C<sub>2</sub>CaN<sub>2</sub>S<sub>2</sub> (space group No. 15) / PET-MAD-S 1.6 (machine-learned potential) / formation energy: -0.58 eV per atom
alpha-gadolinium(III) sulfide / DFT (PBEsol) / formation energy: -2.18 eV per atom
AgPd<sub>2</sub>RhSc<sub>4</sub> (space group No. 166) / DFT (PBEsol) / formation energy: -0.77 eV per atom
Sn2Se3 (space group R-3m), sheet, 1 layer / rVV10 / formation energy: -0.29 eV per atom
BaCu<sub>2</sub>Mg (space group No. 166) / DFT-LDA (remark: doubtful: it includes the strain energy of another functional's geometry) / formation energy: -0.01 eV per atom
Ag<sub>5</sub>Cu (space group No. 164) / SevenNet-0 (machine-learned potential) / formation energy: 0.05 eV per atom
HfNi<sub>2</sub>Si<sub>2</sub>Ti (space group No. 31) / r2SCAN meta-GGA / formation energy: -0.89 eV per atom
CuCN2 (space group Cmcm) / DFT (PBEsol) (remark: doubtful: two programs disagree under PBEsol) / formation energy: 0.31 eV per atom
Co6GaAl5 (space group Cmmm) / DFT-LDA (remark: doubtful: it includes the strain energy of another functional's geometry) / formation energy: -0.64 eV per atom
Ge<sub>6</sub>Mo<sub>2</sub>W (space group No. 71) / MS1 (remark: doubtful: it includes the strain energy of another functional's geometry) / formation energy: -0.16 eV per atom
HfZrTi2Te8 (space group C2/m) / r2SCAN+D3(BJ) / formation energy: -0.91 eV per atom
Sr3Hf2O7 (space group Ccce) / DFT-LDA (remark: doubtful: it includes the strain energy of another functional's geometry) / formation energy: -3.68 eV per atom